Calculated properties

| formula | space group | case | theory | remark | result |
|---|---|---|---|---|---|
| TaMnIrAl | F-43m | - | DFT-PBEsol | - | softest optical mode frequency at q = 0 (negative if unstable) 171.7 1/cm |
| ordered Hf₀.₂₅Ti₀.₇₅N | Pmmm | - | DFT-PBEsol | - | K0 288 GPa |
| Ca₂CoNi₂ | C2/m | - | PET-OMat-S (machine-learned potential) | not the ground state | volume 18.3 A^3/atom |
| IrCuMg₄ | P4/mmm | constrained to the IrCuIn₄ lattice | hybrid DFT (HSE06) | - | mean density of states in a window of roughly ±0.2 eV centred on EF 0.294 states/eV per atom |
| Zr₂CO | R3m | constrained to the Ti₂CO lattice | DFT (r2SCAN) | - | ρ(300 K) 13.0 micro-ohm cm |
| Ba₄Pd₃PtTe₄ | C2 | - | SevenNet-l3i5 (machine-learned potential) | - | K0 58 GPa |
| La2TeS | P63/mmc | - | hybrid DFT (HSE06) | - | softest optical mode frequency at q = 0 (negative if unstable) 61.94 1/cm |
| TaZnAl2 | I4/mmm | - | AM05+SOC | - | mean density of states in a window of roughly ±0.2 eV centred on EF 0.393 states/eV per atom; average Fermi velocity 4.728 10⁵ m/s |
| Ca₄Co | Pm-3m | - | DFT (r2SCAN) | - | volume 33.9 A^3/atom |
| Ni₃InSn₂ | P6/mmm | +1.5% isotropic strain within the (0001) plane | DFT-PBEsol | - | volume 17.1 A^3/atom |
| VAu7 | Fm-3m | on the lattice of VRh7 | DFT-PBEsol | - | calculated electronic band gap 0.00 eV |
| Mg5CdO6 | P4/mmm | - | revTPSS | doubtful: it includes the strain energy of another functional's geometry | enthalpy of formation -2.43 eV/atom |
| Ti₂Pt₂S₃Se₅ | Pm | - | SCAN+rVV10 | - | mean density of states in a window of roughly ±0.4 eV centred on EF 0.241 states/eV per atom |
| ScHfRuPt | F-43m | - | DFT-PBEsol | - | calculated electronic band gap 0.00 eV |
| Ba₂CaSnTe₄ | P2/m | - | AM05 | doubtful | electron effective mass m* 0.40 m0 |
| Sr₂Mg₂HfScAu₄ | C222 | constrained to the Sr₂Mg₂HfScPt₄ lattice | DFT-PBEsol | without LO-TO splitting | ω_max(Γ) 307 1/cm |
| ZnHg2Te3 | I-4m2 | - | SOGGA | - | softest optical mode frequency at q = 0 (negative if unstable) 21.44 1/cm |
| YLuSi2O7 | C2 | - | MACE-MPA-0 (machine-learned potential) | - | enthalpy of formation -3.43 eV/atom |
| Li₃Au | Fm-3m | - | hybrid DFT (HSE06) | - | mean density of states in a window of roughly ±0.2 eV centred on EF 0.291 states/eV per atom; average Fermi velocity 8.367 10⁵ m/s |
| TiPt2Se6 | P-3m1 | at 8 GPa | r²SCAN+D3(BJ) | - | mean density of states in a window of roughly ±0.2 eV centred on EF 0.247 states/eV per atom |
| SrAg5Zn | I-4m2 | - | DFT-PBEsol | without LO-TO splitting | ω_max(Γ) 185 1/cm |
| MgP₂O₆ | C2/m | - | SevenNet-l3i5 (machine-learned potential) | - | enthalpy of formation -2.14 eV/atom |
| ordered CdSe₀.₆Te₀.₄ | Imm2 | -1.6% isotropic strain within the (010) plane | DFT-PBEsol | without LO-TO splitting | ω_max(Γ) 192 1/cm |
| ordered Cd₀.₇₅Zn₀.₂₅Te | Amm2 | - | hybrid DFT (HSE06) | - | enthalpy of formation -0.59 eV/atom |